Formula & Space group & System & Theory & Remark & Result \\
\hline
Ba$_{21}$P$_{4}$S$_{14}$ & C2/m, monoclinic & - & r2SCAN+rVV10 & the magnetic order is undecided & magnetic moment per atom 0.0 μB per atom \\
(201) FeTcTi$_{2}$ surface & P4/mmm, tetragonal & - & DFT-r2SCAN & - & surface formation energy 2.7 J m-2 \\
As$_{2}$MoTe$_{2}$ & P3m1, trigonal & H$_\text{i}$ defect & r2SCAN+rVV10, against HSE06's band edges & - & donor energy level below the bottom of the conduction band 0.26 eV; acceptor CTL w.r.t. VBM 0.71 eV; distance of the deepest charge transition level from the closer band edge 0.26 eV; H⁺ interstitial formation energy at the valence band edge 0.86 eV \\
(001) AlNa$_{2}$Ni$_{2}$Rh$_{2}$Si$_{3}$ surface & P4mm, tetragonal & nonmagnetic calculation & r2SCAN+rVV10 & - & surface formation energy 0.4 J m-2 \\
AgNO3 & Pbca & - & r2SCAN+rVV10 & - & G-modulus 10 GPa; elastic modulus (E) 27 GPa \\
Pt$_{4}$V & I4/m, tetragonal & - & DFT-PBEsol & - & mean atomic volume 15 Å^3/atom \\
LuMg$_{2}$ & Cmcm, orthorhombic & compare: structure & LDA against the same structure & - & total energy in the local density approximation minus that of the lower structure in the attempt's report -10 meV/atom \\
Hf$_{15}$N$_{28}$Y$_{12}$ & R$\bar{3}$m, rhombohedral & - & DFT-PBEsol & - & formation energy -1.9 eV/atom \\
Ag2HgGeSe2S2 & P1 & no spin & DFT-r2SCAN & - & mean atomic volume 24 Å^3/atom \\
AlMnV$_{8}$ & P4/m, tetragonal & element: Al & DFT-r2SCAN & - & surface energy of the most stable facet and termination 2.42 J m-2 \\
Ag$_{5}$Au$_{2}$In$_{5}$O$_{48}$S$_{12}$ & P2/m, monoclinic & - & DFT-HSE06 & - & magnetic moment per atom 0.0 μB per atom \\
YNb4S8 & P63/mmc & (0001) surface & DFT-r2SCAN & - & work function φ 2.7 eV \\
F$_{4}$O$_{2}$SnTi & P$\bar{1}$, triclinic & - & r2SCAN+rVV10 & - & magnetic moment per atom 0.0 μB per atom \\
O$_{4}$ScV$_{2}$ & P3$_{1}$21, trigonal & - & DFT-r2SCAN & - & mean atomic volume 11 Å^3/atom \\
PaV2Si2C & I4/mmm & - & DFT-r2SCAN & - & formation energy -0.2 eV/atom \\
(210) AsHfKO$_{5}$ surface & Pna2$_{1}$, orthorhombic & - & DFT-r2SCAN & - & surface formation energy 1.0 J m-2 \\
(21$\bar{3}$1) NaNd$_{3}$S$_{7}$Si surface & P6$_{3}$, hexagonal & - & DFT-r2SCAN & - & surface formation energy 0.7 J m-2 \\
GdYBi16As6Te18 & P1 & - & r2SCAN+rVV10 & - & ρ 7.53 g/cm3; cohesive energy 2.97 eV/atom \\
BaMg$_{2}$N$_{6}$SrTa$_{2}$ & Pmmn, orthorhombic & - & DFT-HSE06 & - & theoretical E$_{gap}$ 2.3 eV \\
Zr13Nb3N16 & Pm-3m & neutral N vacancy, N-rich & DFT-PBEsol & - & formation energy 1.1 eV \\
FN$_{2}$RbU & P4/mmm, tetragonal & - & DFT-r2SCAN & - & formation energy -1.8 eV/atom \\
MgWSiO6 & P312 & - & DFT-r2SCAN & - & ρ 6.57 g/cm3; energy relative to competing phases 193 meV/atom; cohesive energy 6.07 eV/atom \\
F$_{6}$NbTl & R$\bar{3}$, rhombohedral & - & r2SCAN+rVV10 & - & mean atomic volume 15 Å^3/atom \\
Co$_{2}$Ga$_{3}$Mn & P$\bar{3}$m1, trigonal & - & DFT-r2SCAN & - & ρ 8.47 g/cm3; cohesive energy 3.67 eV/atom; electronic density of states at the Fermi level N(E$_{F}$) 0.39 per eV per atom \\
Sc18Hf4Zn41 & P1 & neutral Hf vacancy, Hf-rich & DFT-r2SCAN & - & formation energy 0.4 eV \\
Hf$_{6}$N$_{8}$Ti & P$\bar{1}$, triclinic & - & DFT-r2SCAN & - & G-modulus 168 GPa; elastic modulus (E) 408 GPa \\
Ni$_{3}$Pr & R$\bar{3}$m, rhombohedral & - & DFT-r2SCAN & - & formation energy -0.2 eV/atom \\
GaTe & Cmc21 & - & r2SCAN+D4 & - & G-modulus 14 GPa; elastic modulus (E) 34 GPa \\
AgAlTe$_{4}$Zn$_{2}$ & I$\bar{4}$2m, tetragonal & - & r2SCAN+rVV10 & - & G-modulus 21 GPa; elastic modulus (E) 55 GPa \\
CHf$_{2}$N$_{4}$ & P$\bar{3}$m1, trigonal & - & DFT-r2SCAN & - & magnetic moment per atom 0.0 μB per atom \\
(0001) Hf$_{3}$N$_{6}$Ta$_{2}$ surface & P$\bar{3}$m1, trigonal & - & DFT-r2SCAN & - & surface formation energy 0.0 J m-2 \\
Ba2HgWO6 & I4/m & - & DFT-r2SCAN & - & mean atomic volume 15 Å^3/atom \\